Compound	Symmetry	Method	Result
tetragonal GaSnGe<sub>2</sub>	#122	r2SCAN meta-GGA	mean Bader charge (Ga) 0.31 e; mean Bader charge (Sn) 0.33 e; mean Bader charge (Ge) -0.32 e
monoclinic Sc<sub>2</sub>Pt<sub>2</sub>Al<sub>3</sub>Ge	#8	r2SCAN meta-GGA	mean Bader charge (Sc) 1.58 e; mean Bader charge (Pt) -3.32 e; mean Bader charge (Al) 1.39 e; mean Bader charge (Ge) -0.70 e
Cs2U2S5	Cmce	r2SCAN+rVV10	mean Bader charge (Cs) 0.79 e; mean Bader charge (U) 2.10 e; mean Bader charge (S) -1.15 e
tetragonal Y<sub>5</sub>AgAu<sub>2</sub>	#140	r2SCAN meta-GGA	mean Bader charge (Y) 1.43 e; mean Bader charge (Ag) -2.14 e; mean Bader charge (Au) -2.45 e
monoclinic CrNi<sub>5</sub>Ir<sub>6</sub>	#12	r2SCAN meta-GGA	mean Bader charge (Cr) 1.08 e; mean Bader charge (Ni) 0.28 e; mean Bader charge (Ir) -0.41 e
hexagonal GaTe	P63/mmc	r2SCAN+rVV10	mean Bader charge (Ga) 0.49 e; mean Bader charge (Te) -0.49 e
monoclinic Ba<sub>6</sub>AgO<sub>2</sub>	#15	r2SCAN+rVV10	mean Bader charge (Ba) 0.80 e; mean Bader charge (Ag) -1.77 e; mean Bader charge (O) -1.50 e
monoclinic Pu<sub>2</sub>O<sub>5</sub>	#15	r2SCAN+U	mean Bader charge (Pu) 2.60 e; mean Bader charge (O) -1.04 e
Ca4AlP	P2/c	r2SCAN meta-GGA	mean Bader charge (Ca) 1.32 e; mean Bader charge (Al) -3.03 e; mean Bader charge (P) -2.26 e
rhombohedral La<sub>2</sub>GeTe	#166	r2SCAN+rVV10	mean Bader charge (La) 1.58 e; mean Bader charge (Ge) -1.86 e; mean Bader charge (Te) -1.30 e
tetragonal MnRh<sub>2</sub>Ir	#139	r2SCAN meta-GGA	mean Bader charge (Mn) 0.93 e; mean Bader charge (Rh) -0.23 e; mean Bader charge (Ir) -0.48 e
cubic Nb<sub>4</sub>Fe<sub>2</sub>N	#227	r2SCAN meta-GGA	mean Bader charge (Nb) 0.78 e; mean Bader charge (Fe) -0.67 e; mean Bader charge (N) -1.79 e
monoclinic Pb<sub>3</sub>(IO<sub>3</sub>)<sub>2</sub>Cl<sub>4</sub>	#15	r2SCAN meta-GGA	mean Bader charge (Pb) 1.46 e; mean Bader charge (I) 2.64 e; mean Bader charge (Cl) -0.70 e; mean Bader charge (O) -1.15 e
K2NdP2S7	P21/c	r2SCAN+rVV10	mean Bader charge (K) 0.85 e; mean Bader charge (Nd) 1.98 e; mean Bader charge (P) 1.52 e; mean Bader charge (S) -0.96 e
YSbTe	Pnma	r2SCAN+rVV10	mean Bader charge (Y) 1.76 e; mean Bader charge (Sb) -0.60 e; mean Bader charge (Te) -1.15 e
orthorhombic Mg<sub>3</sub>MnN<sub>4</sub>	#31	r2SCAN meta-GGA	mean Bader charge (Mg) 1.70 e; mean Bader charge (Mn) 1.68 e; mean Bader charge (N) -1.69 e
rhombohedral Ce<sub>2</sub>CoRu<sub>3</sub>	#166	r2SCAN meta-GGA	mean Bader charge (Ce) 1.20 e; mean Bader charge (Co) -0.14 e; mean Bader charge (Ru) -0.75 e
trigonal Cu<sub>2</sub>Al	#164	r2SCAN meta-GGA	mean Bader charge (Cu) -0.80 e; mean Bader charge (Al) 1.59 e
orthorhombic molybdenum borocarbide	#63	r2SCAN meta-GGA	mean Bader charge (Mo) 1.12 e; mean Bader charge (B) -0.73 e; mean Bader charge (C) -1.50 e
monoclinic KPbB<sub>5</sub>O<sub>9</sub>	#14	r2SCAN meta-GGA	mean Bader charge (K) 0.88 e; mean Bader charge (Pb) 1.50 e; mean Bader charge (B) 2.43 e; mean Bader charge (O) -1.61 e
triclinic C<sub>13</sub>H<sub>9</sub>Cl<sub>2</sub>NO<sub>3</sub>S	#2	r2SCAN+rVV10	mean Bader charge (C) 0.11 e; mean Bader charge (H) 0.14 e; mean Bader charge (O) -1.32 e; mean Bader charge (N) -1.44 e; mean Bader charge (S) 3.15 e; mean Bader charge (Cl) -0.23 e
orthorhombic pentafluorophenylsilver	#63	r2SCAN+rVV10	mean Bader charge (Ag) 0.45 e; mean Bader charge (C) 0.49 e; mean Bader charge (F) -0.68 e
monoclinic Na<sub>2</sub>Cu<sub>2</sub>HfSe<sub>4</sub>	#12	r2SCAN meta-GGA	mean Bader charge (Na) 0.87 e; mean Bader charge (Cu) 0.33 e; mean Bader charge (Hf) 2.09 e; mean Bader charge (Se) -1.12 e
tetragonal Ta<sub>2</sub>Mo	#123	r2SCAN meta-GGA	mean Bader charge (Ta) 0.29 e; mean Bader charge (Mo) -0.58 e